Sn-119 Mossbauer data on La$_{2}$Pt$_{6}$Sn [#12] was studied in DFT-r2SCAN, where its Sn isomer shift relative to CaSnO$_{3}$ or SnO$_{2}$ equals 1.38 mm/s, its Sn quadrupole splitting equals 0.88 mm/s, its principal component of the electric field gradient at the tin site equals -10.6 ×10²¹ V/m² and its Sn quadrupolar asymmetry parameter η$_{Q}$ equals 0.14.